First-principles data

According to r²SCAN+rVV10, the (001) surface of anatase (I41/amd) TiO2 (with water at a chemical potential of -1.5 eV from a free molecule's energy at 0 K, lowest termination found) (remark: not checked against measurements) has a surface energy of 1.36 J/m² and a water coverage of 0 H2O per nm².
At the r²SCAN+rVV10 level, the (100) surface of non-polar orthorhombic (Pbcn) ZrO2 (with water at a chemical potential of -1.5 eV from a free molecule's energy at 0 K, lowest termination found) (remark: this method missed its lab check; the Pbcn crystal isn't quite a minimum) shows a surface energy of 1.51 J/m².
According to r²SCAN+rVV10, the polar orthorhombic Hf0.5Zr0.5O2 (Pca2_1) (001) surface (polar axis c, with water at a chemical potential of -1.0 eV from a free molecule's energy at 0 K, lowest termination found, mean of both sides, with H⁺ taken off on the polarization's positive face and H⁺ added on its negative one) (remark: this method missed its lab check) has a surface energy of 1.02 J/m².
At the r²SCAN+rVV10 level, the exposed (010) plane of monoclinic HfO2 (P21/c) (with water at a chemical potential of -1.5 eV from a free molecule's energy at 0 K, lowest termination found) (remark: this method missed its lab check) shows a surface energy of 1.65 J/m².